First-principles data

When the second transition state in the aqueous oxidation of the Si-Si bond of Si(OSiH3)3-SiH3 (a cluster model of silicon under its native oxide) by peracetic acid (3 further explicit waters, etchant at 1 mol/L, multistep oxidation; at this point: Si-O forms, Si-Si breaks, O-O breaks and 2 H transfers) is calculated with B3LYP-D4/C-PCM, the length of the Si–Si bond to the leaving group is 2.420 Å and the magnitude of the imaginary vibrational frequency is 417 1/cm. We ran B3LYP-D4/C-PCM on the second transition state in the aqueous oxidation of the Si-Si bond of SiH-Si under the dimer of a nine-atom cage cut from Si(100) and capped with H (a cluster model of silicon) by HO2⁻ (3 further explicit waters, etchant at 1 mol/L, multistep oxidation; at this point: Si-O forms, Si-Si breaks and O-O breaks) and found that its length of the Si–Si bond to the leaving group is 2.481 Å, its magnitude of the imaginary vibrational frequency is 484 1/cm, its interatomic distance r(Si-O) for the developing bond is 2.514 Å and its attack angle relative to the bond to the leaving group is 42 deg. We ran B3LYP-D4/C-PCM on the second transition state in the aqueous oxidation of the Si-Si bond of Si(SiH3)3-SiH3 (a cluster model of silicon) by HO2⁻ (3 further explicit waters, etchant at 1 mol/L, multistep oxidation; at this point: Si-Si breaks) and found that its length of the Si–Si bond to the leaving group is 3.049 Å and its magnitude of the imaginary vibrational frequency is 45 1/cm. We ran B3LYP-D4/C-PCM on the second transition state in the aqueous cleavage of the Si-Si bond of SiH2(OH)-Si(OH)3 (a cluster model of silicon) by HF2⁻ (3 further explicit waters, etchant at 1 mol/L, associative path; at this point: Si-F forms) and found that its length of the Si–Si bond to the leaving group is 2.353 Å, its magnitude of the imaginary vibrational frequency is 153 1/cm, its interatomic distance r(Si-F) for the developing bond is 2.249 Å and its attack angle relative to the bond to the leaving group is 78 deg. We ran ωB97X-D3(BJ) on the bimolecular gas-phase addition step Si2H6 + MoO2F2 → MoO(SiH3O)(SiH3)F2 and found that its Si–Si distance of the broken bond in the product is 3.58 Å, its MBO(Si···Si) in the product, broken bond is 0.00, its length of the newly formed Mo–Si bond in the product is 2.54 Å, its BO_Mayer(Mo–Si) of the new bond in the product is 0.94, its length of the newly formed Si–O bond in the product is 1.66 Å and its BO_Mayer(Si–O) of the new bond in the product is 0.96. When the third transition state in the aqueous cleavage of the Si-Si bond of SiH2(OH)-SiH2PH2 (a cluster model of phosphorus-doped silicon) by F⁻ (3 further explicit waters, etchant at 1 mol/L, associative path; at this point: H transfer) is calculated with B3LYP-D4/C-PCM, the length of the Si–Si bond to the leaving group is 4.085 Å and the magnitude of the imaginary vibrational frequency is 786 1/cm. We ran B3LYP-D4/C-PCM on the transition state in the aqueous oxidation of the Si-Si bond of SiH3-SiH3 (a cluster model of silicon) by H2O2 with HF (3 further explicit waters, etchant at 1 mol/L, its parts already together, one-step oxidation; at this point: 2 Si-O bonds form, Si-Si breaks, O-O breaks and 4 H transfers) and found that its length of the Si–Si bond to the leaving group is 2.443 Å, its magnitude of the imaginary vibrational frequency is 543 1/cm, its interatomic distance r(Si-O) for the developing bond is 1.818 Å and its attack angle relative to the bond to the leaving group is 73 deg. We ran B3LYP-D4/C-PCM on the intermediate in the aqueous cleavage of the Si-Si bond of SiH(SiH3)F-SiH3 (a cluster model of silicon) by water (3 further explicit waters, in pure water, associative path; at this point: adduct) and found that its length of the Si–Si bond to the leaving group is 2.356 Å, its silicon–oxygen distance in the new bond is 1.890 Å and its angle of the new bond relative to the bond to the leaving group is 91 deg. We ran B3LYP-D4/C-PCM on the first transition state in the aqueous cleavage of the Si-Si bond of Si(OH)-Si under the dimer of a nine-atom cage cut from Si(100) and capped with H (a cluster model of silicon) by OH⁻ (3 further explicit waters, etchant at 1 mol/L, associative path; at this point: Si-O forms and H transfer) and found that its length of the Si–Si bond to the leaving group is 2.353 Å, its magnitude of the imaginary vibrational frequency is 100 1/cm, its interatomic distance r(Si-O) for the developing bond is 2.522 Å and its attack angle relative to the bond to the leaving group is 84 deg. When the first transition state in the aqueous oxidation of the Si-Si bond of Si(OH)-Si at a corner of a ten-atom cage cut from silicon and capped with H, as on a (111) face (a cluster model of silicon) by H2O2 (3 further explicit waters, etchant at 1 mol/L, multistep oxidation; at this point: Si-O forms and H transfer) is calculated with B3LYP-D4/C-PCM, the length of the Si–Si bond to the leaving group is 2.362 Å, the magnitude of the imaginary vibrational frequency is 260 1/cm, the interatomic distance r(Si-O) for the developing bond is 2.017 Å and the attack angle relative to the bond to the leaving group is 85 deg. When the second transition state in the aqueous cleavage of the Si-Si bond of SiH2(OH)-SiH3 (a cluster model of silicon) by F⁻ (3 further explicit waters, etchant at 1 mol/L, associative path; at this point: Si-Si breaks) is calculated with B3LYP-D4/C-PCM, the length of the Si–Si bond to the leaving group is 3.087 Å and the magnitude of the imaginary vibrational frequency is 85 1/cm. We ran B3LYP-D4/C-PCM on the first intermediate in the aqueous cleavage of the Si-Si bond of SiH2(OH)-SiH2SiH3 (a cluster model of silicon) by F⁻ (3 further explicit waters, etchant at 1 mol/L, associative path; at this point: adduct) and found that its length of the Si–Si bond to the leaving group is 2.362 Å, its silicon–fluorine distance in the new bond is 1.794 Å and its angle of the new bond relative to the bond to the leaving group is 88 deg. When the first transition state in the aqueous cleavage of the Si-Si bond of Si(SiH3)F2-SiH3 (a cluster model of silicon) by HF (4 further explicit waters, etchant at 1 mol/L, associative path; at this point: Si-F forms and H transfer) is calculated with B3LYP-D4/C-PCM, the length of the Si–Si bond to the leaving group is 2.347 Å, the magnitude of the imaginary vibrational frequency is 105 1/cm, the interatomic distance r(Si-F) for the developing bond is 2.489 Å and the attack angle relative to the bond to the leaving group is 74 deg. We ran B3LYP-D4/C-PCM on the second transition state in the aqueous cleavage of the Si-Si bond of Si(SiH3)(OH)2-SiH3 (a cluster model of silicon) by NH2O⁻ (3 further explicit waters, etchant at 1 mol/L, associative path; at this point: Si-Si breaks) and found that its length of the Si–Si bond to the leaving group is 3.155 Å and its magnitude of the imaginary vibrational frequency is 61 1/cm. We ran B3LYP-D4/C-PCM on the second transition state in the aqueous oxidation of the Si-Si bond of SiH2(OH)-SiH2CH3 (a cluster model of carbon-doped silicon) by HO2⁻ (3 further explicit waters, etchant at 1 mol/L, multistep oxidation; at this point: Si-O forms, Si-Si breaks, O-O breaks and H transfer) and found that its length of the Si–Si bond to the leaving group is 2.446 Å and its magnitude of the imaginary vibrational frequency is 438 1/cm. When the third transition state in the aqueous oxidation of the Si-Si bond of SiH2(OH)-SiH2OH (a cluster model of silicon) by H2O2 (3 further explicit waters, etchant at 1 mol/L, multistep oxidation; at this point: 2 Si-O bonds form, Si-Si breaks, O-O breaks and 2 H transfers) is calculated with B3LYP-D4/C-PCM, the length of the Si–Si bond to the leaving group is 2.446 Å, the magnitude of the imaginary vibrational frequency is 490 1/cm, the interatomic distance r(Si-O) for the developing bond is 2.975 Å and the attack angle relative to the bond to the leaving group is 90 deg.